Calculated properties

AlSeO4F (P-1), F_i^{0}, cell size N_atoms = 28 by HSE06 => largest displacement magnitude among host-lattice atoms 0.635 Å
Al7P2As5 (I-4m2) by HISS => computed maximum gap around the Fermi energy 2.410 eV, computed energy separation between the highest filled and lowest empty states 2.410 eV
Zr3Ti2Ir3 intermetallic (P63/mcm), Va_Ir^{0}, 32-site supercell, all Δμ = 0 relative to the elemental phases by HSE06 (remark: doubtful: it includes the strain energy of another functional's geometry) => formation energy 4.0 eV
Mo6CoIr intermetallic (Pm-3) by PET-OMat-S (machine-learned potential) => V/N 15 Å^3/atom
IrPd3Al4 intermetallic (R3), In_Al (next to 6 Al, 2 Ir and 5 Pd), 1-in-16 replacement by HSE06 => substitution energy E_sub 1.4 eV
Ba2As (barium arsenide) (Fm-3m), (110) slab, 10.9 Å thin film by r2SCAN => WF 2.4 eV
Au3Ag2In2 intermetallic (P-1), (001) slab, 19.8 Å thin film by PBEsol => γ_surf 0.9 J/m2
Hf4Zr4CN (C2/m) by LDA (remark: doubtful: it includes the strain energy of another functional's geometry) => E_f -0.7 eV/atom
Pb4SnSe4Te(010) (Cm), 6.5 Å thin film by HSE06 => electron affinity (EA) 3.8 eV
CaCu2Zn9 intermetallic (P6/mmm), Va_Cu^{0}, cell size N_atoms = 36 by HSE06 => mean density of states in a window of roughly ±0.4 eV centred on EF 0.234 states/eV per atom
Sn2Ge5Si5 (P-4m2), Sb substituting for Sn, 1 in 4 by HSE06 => computed maximum gap around the Fermi energy 0.805 eV, computed energy separation between the highest filled and lowest empty states 0.000 eV
Pt2AuZn6 (C2/m), (001) surface, 15.7 Å film by HSE06 (remark: doubtful) => WF 3.9 eV